Q: What does PET-OMAD-S (machine-learned potential) give for Mo3 Ti5 [No. 123]?
A: The compression modulus is 133 GPa.